First-principles data

crystal  space group  system  experiment  method  remark  result
Cd2MgSe4Zn  Imm2  -  -  DFT (r2SCAN)  -  density 4.916 g/cm³; mean distance to the nearest neighbour 2.540 Å; lattice constant a 8.419 Å; lattice constant b 8.460 Å; lattice constant c 11.96 Å
Co8Nb2TaTi  P3m1  -  -  DFT (PBE)  -  density 9.706 g/cm³; mean distance to the nearest neighbour 2.489 Å; lattice constant a 4.763 Å; lattice constant c 7.715 Å; mean distance from the Ti site to its 16 nearest neighbours 2.809 Å
Ta2NbC3  P-6m2  -2% uniaxial strain along [0001]  -  DFT (r2SCAN)  -  density 10.46 g/cm³; mean transverse strain 0.449 %
TlO4Cl  F-43m  +3% biaxial strain in the (001) plane  unstrained TlO4Cl (Pnma): density = 4.8 g/cm³ (298 K)  DFT (PBE)  -  density 4.117 g/cm³; mean distance to the nearest neighbour 1.757 Å; shortest distance from O to its first shell of neighbours 1.473 Å; longest distance from O to its first shell of neighbours 1.473 Å; strain normal to the (001) plane -2.757 %
Li6SiWO8  P-42m  -  -  DFT (PBE)  -  density 2.072 g/cm³; mean distance to the nearest neighbour 1.840 Å; lattice constant a 5.254 Å; lattice constant c 11.08 Å; mean distance from the O site to its first shell of neighbours 1.926 Å
ordered Ga0.625Al0.375N  Cm  Cm atomic arrangement with 58% mixed pairs  -  DFT (PBE)  -  density 4.960 g/cm³; mean distance to the nearest neighbour 1.921 Å; lattice constant a 11.02 Å; lattice constant b 6.368 Å; lattice constant c 5.168 Å; β of the conventional cell 90.04 °
ordered WS1.5Se0.5  P-3m1  -  -  PBE+D3(BJ)  -  density 8.344 g/cm³; mean distance to the nearest neighbour 2.430 Å; lattice constant a 3.184 Å; lattice constant c 24.61 Å; mean distance from the W site to its 6 nearest neighbours 2.440 Å
FeO2Sr  P4/mmm  AFM, alternating (100) planes  -  DFT-LDA  -  density 5.907 g/cm³; mean distance to the nearest neighbour 2.042 Å
AlGaInSb3  P3m1  -  -  DFT (PBEsol)  -  density 5.180 g/cm³; mean distance to the nearest neighbour 2.684 Å; lattice constant a 4.431 Å; lattice constant c 10.88 Å; mean distance from the Sb site to its 4 nearest neighbours 2.716 Å
spinel CdSe4Y2  Fd-3m  -  a = 11.65 Å (spinel)  DFT (PBE)  -  density 4.899 g/cm³; mean distance to the nearest neighbour 2.748 Å; lattice constant a 11.80 Å; mean distance from the Cd site to its 4 nearest neighbours 2.699 Å
Li2O6TeZr  R3  -  a = 5.172, c = 13.847 Å (X-ray diffraction)  DFT (PBEsol)  -  density 5.077 g/cm³; lattice constant a 5.176 Å
N5Sc4Y  R-3m  -  -  DFT (PBEsol)  -  density 4.787 g/cm³; mean distance to the nearest neighbour 2.264 Å; lattice constant a 3.215 Å; lattice constant c 39.38 Å; mean distance from the Y site to its 6 nearest neighbours 2.355 Å
PbSi5N8  Pm  -  -  DFT (PBE)  -  density 4.681 g/cm³; mean distance to the nearest neighbour 1.773 Å; lattice constant a 7.735 Å; lattice constant b 3.017 Å; lattice constant c 7.929 Å; β of the conventional cell 118.2 °
Nb2Ni2GeSi3  Pm  -  -  DFT (PBE)  -  density 6.607 g/cm³; mean distance to the nearest neighbour 2.432 Å; lattice constant a 5.991 Å; lattice constant b 2.922 Å; lattice constant c 6.608 Å; β of the conventional cell 91.13 °
Al2InN4Sc  P1  P1 atomic arrangement with 67% mixed pairs  -  DFT (PBE)  -  density 4.408 g/cm³; mean distance to the nearest neighbour 1.956 Å; lattice constant a 6.136 Å; lattice constant b 6.794 Å; lattice constant c 8.408 Å
rock-salt SSr  Fm-3m  ε_biax = +2.4% in the (110) plane  unstrained SSr (cubic, Fm-3m): density = 3.7 g/cm³ (288 K)  DFT (PBE)  -  density 3.453 g/cm³; mean distance to the nearest neighbour 3.046 Å; shortest distance from S to its first shell of neighbours 3.046 Å; longest distance from S to its first shell of neighbours 3.104 Å; strain normal to the (110) plane -1.418 %
high-temperature tetragonal CuLa2O4  -  -  a = 3.81, c = 13.18 Å (tetragonal); CuLa2O4 (Cmce): density = 7.03 g/cm³ (single crystal, annealed in N2)  DFT (r2SCAN)  -  density 7.147 g/cm³; mean distance to the nearest neighbour 2.137 Å; lattice constant a 3.780 Å; lattice constant c 13.18 Å; mean distance from the Cu site to its 4 nearest neighbours 1.890 Å
MnTe  P6_3/mmc  -  MnTe (hexagonal, P63/mmc): density = 6 g/cm³ (298 K)  DFT (PBEsol)  not the ground state; doubtful  density 7.533 g/cm³; mean distance to the nearest neighbour 2.740 Å; lattice constant a 4.096 Å; lattice constant c 5.539 Å; mean distance from the Te site to its 6 nearest neighbours 2.740 Å
CaMgO4Zn2  P-42m  -  -  DFT (PBE)  -  density 3.981 g/cm³; mean distance to the nearest neighbour 2.037 Å; lattice constant a 4.838 Å; lattice constant c 4.618 Å; mean distance from the Ca site to its 4 nearest neighbours 2.206 Å
CoRuTaTi  P4mm  -  -  DFT (PBE)  -  density 11.02 g/cm³; mean distance to the nearest neighbour 2.645 Å; lattice constant a 3.080 Å; lattice constant c 6.179 Å; mean distance from the Ti site to its 14 nearest neighbours 2.833 Å
BiO6Sr2Ta  Amm2  -  -  DFT (r2SCAN)  -  density 4.752 g/cm³; mean distance to the nearest neighbour 2.028 Å; lattice constant a 7.731 Å; lattice constant b 6.127 Å; lattice constant c 9.755 Å; mean distance from the Sr site to its 3 nearest neighbours 2.476 Å
ordered GaTe0.5S0.5  R-3m  -  -  DFT (r2SCAN)  -  density 5.800 g/cm³; mean distance to the nearest neighbour 2.735 Å; lattice constant a 3.931 Å; lattice constant c 19.20 Å; mean distance from the Ga site to its 6 nearest neighbours 2.780 Å
CrReO6  P4mm  -  -  DFT (PBEsol)  -  density 5.468 g/cm³; mean distance to the nearest neighbour 1.746 Å; lattice constant a 5.129 Å; lattice constant c 3.858 Å; mean distance from the Re site to its 5 nearest neighbours 1.841 Å
AlB2N4Sc  P3m1  -  -  DFT (PBEsol)  -  density 3.484 g/cm³; mean distance to the nearest neighbour 1.695 Å; lattice constant a 2.893 Å; lattice constant c 19.67 Å; mean distance from the Sc site to its 4 nearest neighbours 1.990 Å